With r²SCAN+rVV10, we obtain for NbKOBr2Cl2 in C2, #5 a number of 3p electrons per potassium atom in filled states of 6.0, a band center ε_3p − E_VBM of occupied K states of -11.80 eV, a number of 4d electrons per niobium atom in filled states of 2.9, a band center ε_4d − E_VBM of occupied Nb states of -3.22 eV, a number of 2p electrons per oxygen atom in filled states of 4.7 and a band center ε_2p − E_VBM of occupied O states of -3.16 eV.
With r²SCAN, we obtain for V3Ti2Si4 in P21/c, #14 a number of 3d electrons per titanium atom in filled states of 3.0, a mean energy of the filled titanium 3d states measured from the Fermi level of -2.27 eV, a number of 3d electrons per vanadium atom in filled states of 4.1, a mean energy of the filled vanadium 3d states measured from the Fermi level of -2.24 eV, a number of 3p electrons per silicon atom in filled states of 3.0 and a mean energy of the filled silicon 3p states measured from the Fermi level of -3.95 eV.
With r²SCAN, we obtain for Sn6In12Ag in R-3, #148 a number of 4d electrons per silver atom in filled states of 9.8, a mean energy of the filled silver 4d states measured from the Fermi level of -4.96 eV, a number of 5s electrons per indium atom in filled states of 1.4, a mean energy of the filled indium 5s states measured from the Fermi level of -4.52 eV, a number of 5p electrons per indium atom in filled states of 1.7 and a mean energy of the filled indium 5p states measured from the Fermi level of -3.80 eV.
Calculations on La3GeS6 in Cmc21 with r²SCAN+rVV10 yield a number of 5d electrons per lanthanum atom in filled states of 1.7, a number of 4f electrons per lanthanum atom in filled states of 0.2, a band center ε_4f − E_VBM of occupied La states of -2.45 eV, a number of 4s electrons per germanium atom in filled states of 1.5, a band center ε_4s − E_VBM of occupied Ge states of -8.52 eV and a number of 4p electrons per germanium atom in filled states of 2.0.
Calculations on RbBe2BO3F2 in R32, #155 with r²SCAN yield a number of 2p electrons per fluorine atom in filled states of 5.7 and a band center ε_2p − E_VBM of occupied F states of -1.80 eV.
With r²SCAN, we obtain for K3Ca2BiO6 in C2/m a number of 2p electrons per oxygen atom in filled states of 5.2 and a band center ε_2p − E_VBM of occupied O states of -0.95 eV.
With r²SCAN, we obtain for double perovskite BiYBa2O6 in Fm-3m, #225 a number of 5p electrons per barium atom in filled states of 5.9, a band center ε_5p − E_VBM of occupied Ba states of -10.81 eV, a number of 4d electrons per yttrium atom in filled states of 1.4, a band center ε_4d − E_VBM of occupied Y states of -2.19 eV, a number of 6s electrons per bismuth atom in filled states of 0.9 and a band center ε_6s − E_VBM of occupied Bi states of -8.16 eV.
Calculations on Cu6BaSi2 in P4/mmm, #123 with r²SCAN yield a number of 5p electrons per barium atom in filled states of 6.0, a mean energy of the filled barium 5p states measured from the Fermi level of -13.49 eV, a number of 3d electrons per copper atom in filled states of 9.8, a mean energy of the filled copper 3d states measured from the Fermi level of -3.17 eV, a number of 3p electrons per silicon atom in filled states of 3.6 and a mean energy of the filled silicon 3p states measured from the Fermi level of -2.72 eV.
Calculations on Ga4AuPdY2 in Amm2, #38 with r²SCAN yield a number of 4d electrons per yttrium atom in filled states of 2.1, a mean energy of the filled yttrium 4d states measured from the Fermi level of -2.69 eV, a number of 4d electrons per palladium atom in filled states of 9.2, a mean energy of the filled palladium 4d states measured from the Fermi level of -3.59 eV, a number of 5d electrons per gold atom in filled states of 9.5 and a mean energy of the filled gold 5d states measured from the Fermi level of -5.59 eV.
With r²SCAN, we obtain for Ba2GeO4 in P21/c, #14 a number of 5p electrons per barium atom in filled states of 5.9, a band center ε_5p − E_VBM of occupied Ba states of -10.22 eV, a number of 4s electrons per germanium atom in filled states of 0.5, a band center ε_4s − E_VBM of occupied Ge states of -5.59 eV, a number of 4p electrons per germanium atom in filled states of 1.0 and a band center ε_4p − E_VBM of occupied Ge states of -2.82 eV.
Calculations on C4H7CdIN2OS2 in P21/c, #14 with r²SCAN+rVV10 yield a number of 5p electrons per iodine atom in filled states of 5.6 and a band center ε_5p − E_VBM of occupied I states of -1.10 eV.
Calculations on Bi12Rh3Cl2 in Fddd, #70 with r²SCAN+rVV10 yield a number of 3p electrons per chlorine atom in filled states of 5.6 and a mean energy of the filled chlorine 3p states measured from the Fermi level of -3.18 eV.
With r²SCAN+rVV10, we obtain for Pb2Cs3I3Br4 in Immm, #71 a number of 5p electrons per cesium atom in filled states of 6.0, a band center ε_5p − E_VBM of occupied Cs states of -8.10 eV, a number of 6s electrons per lead atom in filled states of 2.0, a band center ε_6s − E_VBM of occupied Pb states of -7.03 eV, a number of 6p electrons per lead atom in filled states of 1.5 and a number of 5p electrons per iodine atom in filled states of 5.5.
With r²SCAN, we obtain for CoFeAs in P-62m, #189 a number of 3d electrons per iron atom in filled states of 6.7, a mean energy of the filled iron 3d states measured from the Fermi level of -3.07 eV, a number of 3d electrons per cobalt atom in filled states of 8.0, a mean energy of the filled cobalt 3d states measured from the Fermi level of -1.90 eV, a number of 4s electrons per arsenic atom in filled states of 1.6 and a mean energy of the filled arsenic 4s states measured from the Fermi level of -12.92 eV.
With r²SCAN+rVV10, we obtain for ReCsCl6 in R-3, #148 a number of 5p electrons per cesium atom in filled states of 6.0, a mean energy of the filled cesium 5p states measured from the Fermi level of -7.03 eV, a number of 5d electrons per rhenium atom in filled states of 4.8, a mean energy of the filled rhenium 5d states measured from the Fermi level of -3.84 eV, a number of 3p electrons per chlorine atom in filled states of 5.4 and a mean energy of the filled chlorine 3p states measured from the Fermi level of -2.79 eV.
With r²SCAN, we obtain for GaCr3N in P21/m, #11 a number of 2p electrons per nitrogen atom in filled states of 4.2 and a mean energy of the filled nitrogen 2p states measured from the Fermi level of -5.40 eV.
Calculations on W2TaAlO8 in P2/c, #13 with r²SCAN+U yield a number of 2p electrons per oxygen atom in filled states of 5.0 and a band center ε_2p − E_VBM of occupied O states of -4.45 eV.
With r²SCAN+rVV10, we obtain for C22H28Cl6O9 in R3m, #160 a number of 3p electrons per chlorine atom in filled states of 5.1 and a band center ε_3p − E_VBM of occupied Cl states of -2.65 eV.
With r²SCAN, we obtain for Ir6WMg5 in Immm, #71 a number of 5d electrons per tungsten atom in filled states of 4.7, a mean energy of the filled tungsten 5d states measured from the Fermi level of -4.20 eV, a number of 5d electrons per iridium atom in filled states of 8.4 and a mean energy of the filled iridium 5d states measured from the Fermi level of -2.67 eV.
Calculations on alpha-SnPbF4 in P4/nmm, #129 with r²SCAN+rVV10 yield a number of 6s electrons per lead atom in filled states of 1.9, a band center ε_6s − E_VBM of occupied Pb states of -5.75 eV, a number of 6p electrons per lead atom in filled states of 0.7, a band center ε_6p − E_VBM of occupied Pb states of -4.67 eV, a number of 5s electrons per tin atom in filled states of 1.6 and a band center ε_5s − E_VBM of occupied Sn states of -3.20 eV.
Calculations on ordered ScIn0.25Ga0.75 in Pmm2, #25 with r²SCAN yield a number of 3d electrons per scandium atom in filled states of 1.7, a mean energy of the filled scandium 3d states measured from the Fermi level of -1.36 eV, a number of 5s electrons per indium atom in filled states of 1.1, a mean energy of the filled indium 5s states measured from the Fermi level of -5.91 eV, a number of 5p electrons per indium atom in filled states of 2.6 and a mean energy of the filled indium 5p states measured from the Fermi level of -2.27 eV.
With r²SCAN, we obtain for YRu2Sb2 in I4/mmm a number of 4d electrons per yttrium atom in filled states of 2.0, a mean energy of the filled yttrium 4d states measured from the Fermi level of -2.57 eV, a number of 4d electrons per ruthenium atom in filled states of 7.7, a mean energy of the filled ruthenium 4d states measured from the Fermi level of -2.47 eV, a number of 5s electrons per antimony atom in filled states of 1.4 and a mean energy of the filled antimony 5s states measured from the Fermi level of -10.80 eV.
With r²SCAN, we obtain for W2AgLuO8 in C2/m, #12 a number of 5d electrons per tungsten atom in filled states of 3.1, a band center ε_5d − E_VBM of occupied W states of -4.66 eV, a number of 2p electrons per oxygen atom in filled states of 4.8 and a band center ε_2p − E_VBM of occupied O states of -3.00 eV.
With r²SCAN+rVV10, we obtain for YInTe2 in R-3m a number of 4d electrons per yttrium atom in filled states of 1.9, a number of 5s electrons per indium atom in filled states of 1.9, a mean energy of the filled indium 5s states measured from the Fermi level of -4.41 eV, a number of 5p electrons per indium atom in filled states of 1.1, a number of 5s electrons per tellurium atom in filled states of 1.7 and a mean energy of the filled tellurium 5s states measured from the Fermi level of -12.00 eV.